{"formula": "adsorbate-free RuAl(110)", "case": "ordered monolayer of the phosphonic acid C11H23O3P (R-PO(OH)2 → RPO3H* + ½ H2, R = undec-10-enyl), 3.19 molecules per nm², 2 per cell", "xc": "r2SCAN+rVV10 on rev-vdW-DF2 geometries", "remark": "this kind of calculation missed its lab check; r2SCAN+rVV10's magnetism here may be an artefact; such changes were mostly too negative", "ΔΦ [eV]": -1.25}
{"formula": "GeH4 adsorbate on a hydroxylated monoclinic HfO2(001) surface with a bridging OH coverage of 7.6 per nm²", "case": "coverage 0.95 per nm², intact", "xc": "rev-vdW-DF2//r2SCAN+rVV10", "remark": "not checked against measurements", "energy of adsorption, negative when adsorption is favorable [eV]": -0.26}